Calculated properties

compound	symmetry	case	method	calculated bandgap [eV]
Ge2SSe3	Cm	-3.6% biaxial strain in the (001) plane	HSE06+D3(BJ)	1.6
C1 Ge1 Si2	Fmm2, #42	ε_[001] = -2.4%, uniaxial	DFT-PBEsol	0.0